{"compound": "reduced-density amorphous InGaZnO₄ (ρ = 4.75 g cm⁻³)", "system": "In atom (bonded to 4 O; to 5 O without the defect; 2.65 Å from the defect) at an O vacancy holding one H (charge +1; as H on metal; the missing O was bonded to 2 In, 1 Ga and 1 Zn; nearest metals Zn at 2.1 Å, Ga at 2.2 Å, In at 2.6 Å, In at 2.7 Å and Ga at 3.3 Å)", "method": "HSE06 on r2SCAN geometries", "remark": "such values missed their lab check, which had only other elements; a learned potential made the glass", "¹¹⁵In quadrupole coupling C_Q (eQV_zz/h) [MHz]": 430}